Rb3Sr(BO3)2 (space group P-3m1) / r2SCAN meta-GGA / rubidium 4p occupation number per atom: 6.0 / barycentre of the filled part of the Rb 4p band referenced to the Fermi energy: -9.89 eV / boron 2p occupation number per atom: 1.1 / barycentre of the filled part of the B 2p band referenced to the Fermi energy: -3.95 eV / oxygen 2p occupation number per atom: 5.0 / barycentre of the filled part of the O 2p band referenced to the Fermi energy: -2.43 eV
monoclinic Sr2SiO4 / r2SCAN meta-GGA / silicon 3p occupation number per atom: 0.9 / VBM-referenced center of mass of the occupied Si 3p partial DOS: -3.46 eV / oxygen 2p occupation number per atom: 5.3 / VBM-referenced center of mass of the occupied O 2p partial DOS: -1.91 eV
WMoCo2P4 (space group P-6m2, No. 187) / r2SCAN meta-GGA / phosphorus 3p occupation number per atom: 3.5 / barycentre of the filled part of the P 3p band referenced to the Fermi energy: -4.97 eV
LiSrAsS3 (space group P21/c, No. 14) / r2SCAN meta-GGA / arsenic 4s occupation number per atom: 1.8 / VBM-referenced center of mass of the occupied As 4s partial DOS: -10.26 eV / arsenic 4p occupation number per atom: 2.8 / sulfur 3p occupation number per atom: 5.0 / VBM-referenced center of mass of the occupied S 3p partial DOS: -1.99 eV
CeRu3B2 (space group P6/mmm, No. 191) / r2SCAN meta-GGA / cerium 5d occupation number per atom: 2.3 / barycentre of the filled part of the Ce 5d band referenced to the Fermi energy: -2.57 eV / cerium 4f occupation number per atom: 1.1 / barycentre of the filled part of the Ce 4f band referenced to the Fermi energy: -0.87 eV / ruthenium 4d occupation number per atom: 7.2 / barycentre of the filled part of the Ru 4d band referenced to the Fermi energy: -2.59 eV
La2Ir5Cu5 (space group Pmmm, No. 47) / r2SCAN meta-GGA / copper 3d occupation number per atom: 9.6 / barycentre of the filled part of the Cu 3d band referenced to the Fermi energy: -3.21 eV
MgFeNpO6 (space group P-31c, No. 163) / r2SCAN+U / oxygen 2p occupation number per atom: 4.7 / VBM-referenced center of mass of the occupied O 2p partial DOS: -2.41 eV
BaIn3Ge (space group I4mm, No. 107) / r2SCAN meta-GGA / germanium 4s occupation number per atom: 1.4 / barycentre of the filled part of the Ge 4s band referenced to the Fermi energy: -8.71 eV / germanium 4p occupation number per atom: 3.0 / barycentre of the filled part of the Ge 4p band referenced to the Fermi energy: -3.15 eV
BaIn2O4 (space group P21/c, No. 14) / r2SCAN meta-GGA / barium 5p occupation number per atom: 5.9 / VBM-referenced center of mass of the occupied Ba 5p partial DOS: -10.57 eV / indium 5s occupation number per atom: 0.6 / VBM-referenced center of mass of the occupied In 5s partial DOS: -4.78 eV / indium 5p occupation number per atom: 0.8 / VBM-referenced center of mass of the occupied In 5p partial DOS: -2.91 eV
C7H4O2SZn (space group C2/c, No. 15) / r2SCAN+rVV10 / zinc 3d occupation number per atom: 10 / VBM-referenced center of mass of the occupied Zn 3d partial DOS: -5.26 eV / hydrogen 1s occupation number per atom: 0.7 / VBM-referenced center of mass of the occupied H 1s partial DOS: -5.85 eV / carbon 2p occupation number per atom: 2.7 / VBM-referenced center of mass of the occupied C 2p partial DOS: -4.94 eV
La3MgRh (space group C2/m, No. 12) / r2SCAN meta-GGA / lanthanum 5d occupation number per atom: 2.4 / barycentre of the filled part of the La 5d band referenced to the Fermi energy: -1.52 eV / lanthanum 4f occupation number per atom: 0.2 / barycentre of the filled part of the La 4f band referenced to the Fermi energy: -1.59 eV / rhodium 4d occupation number per atom: 8.3 / barycentre of the filled part of the Rh 4d band referenced to the Fermi energy: -2.70 eV
MnGa (space group I41/amd, No. 141) / r2SCAN meta-GGA / manganese 3d occupation number per atom: 5.7 / barycentre of the filled part of the Mn 3d band referenced to the Fermi energy: -2.50 eV / gallium 4s occupation number per atom: 1.2 / barycentre of the filled part of the Ga 4s band referenced to the Fermi energy: -6.86 eV / gallium 4p occupation number per atom: 2.5 / barycentre of the filled part of the Ga 4p band referenced to the Fermi energy: -3.74 eV
Sc4IrTe (space group Pnma, No. 62) / r2SCAN meta-GGA / tellurium 5p occupation number per atom: 4.6 / barycentre of the filled part of the Te 5p band referenced to the Fermi energy: -4.48 eV
Fe4Ni15Sb (space group P4/mmm, No. 123) / r2SCAN meta-GGA / iron 3d occupation number per atom: 6.6 / barycentre of the filled part of the Fe 3d band referenced to the Fermi energy: -3.85 eV / nickel 3d occupation number per atom: 8.8 / barycentre of the filled part of the Ni 3d band referenced to the Fermi energy: -2.41 eV / antimony 5s occupation number per atom: 1.6 / barycentre of the filled part of the Sb 5s band referenced to the Fermi energy: -11.08 eV
Au2SnBi (space group Pmmn) / r2SCAN+rVV10 / bismuth 6s occupation number per atom: 1.9 / barycentre of the filled part of the Bi 6s band referenced to the Fermi energy: -11.03 eV / bismuth 6p occupation number per atom: 3.2 / barycentre of the filled part of the Bi 6p band referenced to the Fermi energy: -3.25 eV
PbIn2S4 (space group Pnma, No. 62) / r2SCAN meta-GGA / sulfur 3p occupation number per atom: 4.7 / VBM-referenced center of mass of the occupied S 3p partial DOS: -2.08 eV
Sc5CoPt2In2 (space group P4/mbm) / r2SCAN meta-GGA / indium 5s occupation number per atom: 1.2 / barycentre of the filled part of the In 5s band referenced to the Fermi energy: -5.71 eV / indium 5p occupation number per atom: 2.5 / barycentre of the filled part of the In 5p band referenced to the Fermi energy: -2.57 eV
C7H12ClCuN5O6 (space group P-1, No. 2) / r2SCAN+rVV10 / nitrogen 2p occupation number per atom: 3.4 / VBM-referenced center of mass of the occupied N 2p partial DOS: -5.73 eV / hydrogen 1s occupation number per atom: 0.5 / VBM-referenced center of mass of the occupied H 1s partial DOS: -6.96 eV / chlorine 3p occupation number per atom: 5.6 / VBM-referenced center of mass of the occupied Cl 3p partial DOS: -2.24 eV
InAs2Se6 (space group C2/c) / r2SCAN+rVV10 / indium 5s occupation number per atom: 1.0 / barycentre of the filled part of the In 5s band referenced to the Fermi energy: -6.24 eV / indium 5p occupation number per atom: 1.6 / arsenic 4s occupation number per atom: 1.8 / barycentre of the filled part of the As 4s band referenced to the Fermi energy: -10.69 eV / arsenic 4p occupation number per atom: 2.8
Hf4NiN2 (space group Cmcm) / r2SCAN meta-GGA / hafnium 5d occupation number per atom: 2.8 / barycentre of the filled part of the Hf 5d band referenced to the Fermi energy: -2.83 eV / nickel 3d occupation number per atom: 8.7 / barycentre of the filled part of the Ni 3d band referenced to the Fermi energy: -2.58 eV / nitrogen 2p occupation number per atom: 4.1 / barycentre of the filled part of the N 2p band referenced to the Fermi energy: -5.32 eV
La6CoNiIn2 (space group P-1) / r2SCAN meta-GGA / lanthanum 5d occupation number per atom: 2.2 / barycentre of the filled part of the La 5d band referenced to the Fermi energy: -1.61 eV / lanthanum 4f occupation number per atom: 0.2 / barycentre of the filled part of the La 4f band referenced to the Fermi energy: -1.40 eV / cobalt 3d occupation number per atom: 7.9 / barycentre of the filled part of the Co 3d band referenced to the Fermi energy: -2.25 eV
CuGaAl4 (space group I41/amd, No. 141) / r2SCAN meta-GGA / aluminum 3p occupation number per atom: 2.0 / barycentre of the filled part of the Al 3p band referenced to the Fermi energy: -4.13 eV
La6AuIn5 (space group Immm, No. 71) / r2SCAN meta-GGA / indium 5s occupation number per atom: 1.2 / barycentre of the filled part of the In 5s band referenced to the Fermi energy: -5.35 eV / indium 5p occupation number per atom: 2.0 / barycentre of the filled part of the In 5p band referenced to the Fermi energy: -1.44 eV
LaSiBi (space group Cmcm) / r2SCAN+rVV10 / lanthanum 5d occupation number per atom: 2.2 / lanthanum 4f occupation number per atom: 0.2 / barycentre of the filled part of the La 4f band referenced to the Fermi energy: -1.46 eV / silicon 3p occupation number per atom: 2.7 / bismuth 6s occupation number per atom: 1.7 / barycentre of the filled part of the Bi 6s band referenced to the Fermi energy: -10.63 eV